Simulation summary

- amorphous HfO2 with 6.7 OH per nm², tricarbonyl(trimethylenemethane)ruthenium adsorbed on a full inhibitor layer of trimethoxy(propyl)silane (bound by Si(nPr)(OMe)3 + H* → SiC5H13O2* + CH4O; 2.5 per nm²), 1.19 nm² cell, gas at 10 Pa: transition-state theory on rev-vdW-DF2//r2SCAN+rVV10 (remark: not checked against measurements; one patch of a glass that a learned potential made; with estimated vibrations) log10 θ_mol,eq (fractional, non-reactive) at 250 °C -10.3
- amorphous TiO₂ with 4.1 OH/nm², MoCl5 adsorbed on a full inhibitor layer of trimethoxy(propyl)silane (bound by Si(nPr)(OMe)3 + H* → SiC5H13O2* + CH4O; 2.0 per nm²), 1.46 nm² slab cell, gas phase at 10 Pa: transition-state theory on r2SCAN+rVV10 (remark: not checked against measurements; one patch of a glass that a learned potential made; with estimated vibrations) log10 θ_mol,eq (fractional, non-reactive) at 400 °C -7.6
- amorphous SiO₂ with 4.1 OH/nm², tetrakis(dimethylamido)hafnium adsorbed on a full inhibitor layer of benzotriazole (bound by benzotriazole + OH* → C6H4N3* + H2O; 2.1 per nm²), 1.45 nm² slab cell, gas phase at 10 Pa: transition-state theory on r2SCAN+rVV10 (remark: not checked against measurements; one patch of a glass that a learned potential made; the slab has a lower form; with estimated vibrations) log10 θ_mol,eq (fractional, non-reactive) at 250 °C -7.8
- bare Mo(110) slab, trimethylindium adsorbed, 1.12 nm² slab cell, gas phase at 10 Pa: transition-state theory on optB88-vdW//r2SCAN+rVV10 (remark: not checked against measurements) log10 θ_mol,eq (fractional, non-reactive) at 250 °C -8.0
- a-Si₃N₄ with an areal density of 4.3 per nm² for NH₂ and 4.3 per nm² for NH, MoCl5 adsorbed on a full inhibitor layer of CF3C2H4SH (bound by CF3C2H4SH + NH2* → C3H4SF3* + NH3; 3.4 per nm²), 1.16 nm² slab cell, gas phase at 10 Pa: transition-state theory on optB88-vdW//r2SCAN+rVV10 (remark: not checked against measurements; one patch of a glass that a learned potential made; the slab has a lower form; with estimated vibrations) log10 θ_mol,eq (fractional, non-reactive) at 400 °C -7.6
- amorphous Al₂O₃ with 7.2 OH/nm², HCOOH adsorbed, 1.11 nm² slab cell, gas phase at 10 Pa: transition-state theory on optB88-vdW//r2SCAN+rVV10 (remark: not checked against measurements; includes a surface proton's move; one patch of a glass that a learned potential made; the slab has a lower form) log10 θ_mol,eq (fractional, non-reactive) at 250 °C -1.7
- bare Ru(0001) slab, tetrakis(dimethylamido)titanium adsorbed on a full inhibitor layer of (dimethylamino)trimethylsilane (bound by SiMe3(NMe2) → SiC5H14N* + ½ H2; 1.9 per nm²), 1.57 nm² slab cell, gas phase at 10 Pa: transition-state theory on rev-vdW-DF2//r2SCAN+rVV10 (remark: not checked against measurements; with estimated vibrations) log10 θ_mol,eq (fractional, non-reactive) at 250 °C -10.2
- bare W(110) slab, MoCl5 adsorbed on a full inhibitor layer of isopropanol (bound by iPrOH → C3H7O* + ½ H2; 4.0 per nm²), less one molecule per cell,, 1.48 nm² slab cell, gas phase at 10 Pa: transition-state theory on rev-vdW-DF2//r2SCAN+rVV10 (remark: not checked against measurements; its electronic state is in doubt; with estimated vibrations) log10 θ_mol,eq (fractional, non-reactive) at 400 °C 0.0
- H-terminated Si(100)-(2×1), one H per surface dimer atom, PCl3 adsorbed, 1.18 nm² slab cell, gas phase at 10 Pa: transition-state theory on ωB97M-V//r2SCAN+rVV10 (remark: not checked against measurements) log10 θ_mol,eq (fractional, non-reactive) at 250 °C -8.8
- pristine (100) surface of TiN, aniline adsorbed, 1.16 nm² slab cell, gas phase at 10 Pa: transition-state theory on rev-vdW-DF2//r2SCAN+rVV10 (remark: not checked against measurements) log10 θ_mol,eq (fractional, non-reactive) at 250 °C -3.1
- bare Cu(111) slab, SiH2I2 adsorbed on a full inhibitor layer of butanethiol (bound by BuSH → C4H9S* + ½ H2; 6.1 per nm²), 1.48 nm² slab cell, gas phase at 10 Pa: transition-state theory on optB88-vdW//r2SCAN+rVV10 (remark: not checked against measurements; with estimated vibrations) log10 θ_mol,eq (fractional, non-reactive) at 400 °C -10.6
- Cu2O(100) with 5.6 bridging OH per nm² (a model of copper's native oxide), carrying the product of O-H* + MoCl5 → O-MoCl4* + HCl, H2 adsorbed, 1.43 nm² cell, gas at 10 Pa: transition-state theory on rev-vdW-DF2//r2SCAN+rVV10 (remark: not checked against measurements) log10 θ_mol,eq (fractional, non-reactive) at 250 °C -9.6